First-principles data

[DFT-HSE06] KNa2OsO5 (Immm): theoretical VBM–CBM gap = 0.00 eV
[r2SCAN+rVV10] Ni₅GeTe₂ (I4/mmm, No. 139): hyperbolic window width = 0.00 eV, average interband contribution to Im(ε) in the 800–2500 nm range = 34